Computed values

TiSi3C4 (No. 156) was studied in HISS, where its calculated widest gap near the Fermi level equals 1.868 eV and its calculated gap between filled and empty levels equals 1.868 eV.